First-principles data

| compound | case | theory | remark | segregation energy to the free surface, referenced to a substitutional solute in bulk Cu, without solute migration to another surface site after cleavage (negative favours segregation) [eV] |
|---|---|---|---|---|
| Te at the fcc Cu Σ9 (221)[1$\bar{1}$0] symmetric tilt GB | A = 0.77 nm² per solute | r2SCAN | not checked against measurements | -3.14 |